DFT results

Task: estimate the hybrid DFT (HSE06) result for a P_{N} center in Si2CN4 in Aea2, orthorhombic (on the 8b site with 1 C neighbours at a mean 1.21 Å) (remark: this charge state isn't settled).
Answer: shortest P–C bond length, q = -2 1.78 Å and off-centre displacement of the P atom at charge -2 0.51 Å